- SrAu2Al3 (C2/m): DFT (r2SCAN) states at the Fermi level 0.37 per eV per atom
- Pr₂Co₁₅Ga₂ (R3̄m, #166): DFT (r2SCAN) states at the Fermi level 0.66 per eV per atom